Computed values

We ran GGA-PBEsol on Mn4AlC (space group I422) (remark: without LO-TO splitting) and found that its highest Γ-point phonon frequency is 653 cm^-1.
When In4AsPBi2 (space group I-4) (+1.5% biaxial strain in the (001) plane, other dimensions held) is calculated with PET-MAD-S 1.6 (machine-learned potential) (remark: without LO-TO splitting), the highest Γ-point phonon frequency is 277 cm^-1.
We ran r²SCAN+D3(BJ)-ATM+SOC on Nb2Pd (space group P4/nmm) (on the lattice of V2Pd) and found that its near-Fermi-level density of states (DOS, window half-width ≈ 0.2 eV) is 0.671 states/eV per atom.
We ran HSE06 on Sr2PbSiCl2 (space group C2/c) and found that its ΘD (elastic) is 165.4 K.
When La7Al (space group Fm-3m) is calculated with GGA-PBEsol, the V/N is 31 Å³ per atom.
When TiNiAl4 (space group Amm2) is calculated with SevenNet-l3i5 (machine-learned potential), the V/N is 15 Å³ per atom.
We ran PET-OMat-S (machine-learned potential) on Ti3Ru2PtFe3Al3 (space group Imm2) and found that its V/N is 13 Å³ per atom.
We ran PET-OMat-S+D3(BJ) (machine-learned potential) on Mg2Zn3O5 (space group I-4m2) and found that its stiffness matrix element C44 is 67.02 GPa, its Hill-averaged Poisson ratio is 0.350, its speed of sound (longitudinal, polycrystalline) is 6.463 km/s, its polycrystalline transverse sound velocity is 3.103 km/s and its ΘD (elastic) is 453.0 K.
We ran HSE06 on TiZr2 (space group P6/mmm) and found that its V/N is 21 Å³ per atom.
When HgMg3S2Te2 (space group R3m) is calculated with r²SCAN, the V/N is 28 Å³ per atom.
When YScIn2N4 (space group R-3m) (at 10 GPa) is calculated with MACE-MPA-0 (machine-learned potential), the V/N is 12 Å³ per atom.
When VMnCd (space group I4mm) is calculated with HSE06, the V/N is 15 Å³ per atom.
When AlPdNiIn (space group F-43m) is calculated with r²SCAN, the formation energy is -0.5 eV per atom.
We ran r²SCAN on SrPdIn (space group P-6m2) and found that its length of lattice vector a is 4.638 Å, its lattice parameter c is 4.421 Å, its density ρ is 6.228 g/cm3 and its average nearest-neighbor distance is 2.943 Å.
When CsKNa2Te2 (space group P-3m1) is calculated with vdW-DF, the formation energy is -1.2 eV per atom.
We ran r²SCAN on Mg4ZnO5 (space group R-3m) and found that its length of lattice vector a is 2.979 Å, its lattice parameter c is 36.46 Å, its density ρ is 4.313 g/cm3, its average nearest-neighbor distance is 2.100 Å, its distance from oxygen to the closest atom in its first coordination shell is 2.088 Å and its first-shell O bond distance (max.) is 2.135 Å.
We ran HSE12 on Ta4Mo3 (space group P6/mmm) and found that its calculated bandgap energy is 0.0 eV.
When Sr6AlFeO2 (space group Fm-3m) (-0.5% uniaxial strain along [111]) is calculated with r²SCAN (remark: doubtful: the cell isn't fully relaxed), the near-Fermi-level density of states (DOS, window half-width ≈ 0.2 eV) is 0.500 states/eV per atom, the spin polarization near the Fermi level is -57.56 %, the largest atomic spin magnetic moment is 2.756 μB, the strain-induced change in total energy is -31.49 meV/atom and the uniaxial normal stress (compression negative) is -0.418 GPa.
When GaAl2As3 (space group P3m1) is calculated with GGA-PBEsol, the lowest optical-branch frequency at the BZ center (negative for an imaginary mode) is 60.31 cm^-1, the mean phonon thermal conductivity κph at a temperature of 300 K is 38.09 W/(m·K), the κL perpendicular to c at room temperature is 40.47 W/(m·K), the κph ∥ c at room temperature is 33.33 W/(m·K) and the average κL at room temperature (isotopically pure) is 38.42 W/(m·K).
We ran HSE06 on LiInTe2 (space group P-3m1) (at 4 GPa) and found that its change in cell volume is -8.881 %.
We ran AK13 on BeCd4SeTe4 (space group Imm2) and found that its average electron effective mass is 0.20 m₀.
We ran DD-RSH-CAM on MgZn2Te3 (space group C2221) and found that its calculated smallest direct gap is 2.824 eV.
When Cd2GaPN4 (space group Pmn21) is calculated with r²SCAN, the V/N is 12 Å³ per atom.
When Ga2Al2PAs3 (space group Amm2) is calculated with HSE06, the calculated smallest direct gap is 1.876 eV.